DFT results

## restructured a-SiO$_{2}$ with OH groups after adsorption of 0.7 HCl molecules per nm², removal of one surface atom as H2O(g), A = 1.45 nm² per surface cell
HSE06//r²SCAN+rVV10 results
remark: not checked against measurements; an upper bound; one patch of a glass that a learned potential made
E$_{rem}$, lowest value among the sites found, any ligands sourced from the surface: 0.51 eV